When ordered Hf0.5Zr0.5S2 in C2/m, No. 12 (C2/m atomic arrangement with 67% mixed pairs) is calculated with r²SCAN+D3(BJ), the energy relative to the C2/m order with 33% unlike pairs is 0.359 meV/atom.